Crystal  Symmetry  Case  Theory  Largest lasting moment of a d shell in the paramagnet [μB]  Largest instantaneous moment of a d shell [μB]
CaRu2O6  P-31m  (11-20) surface, 5.2 Å film  PBEsol+DMFT  0.171  1.542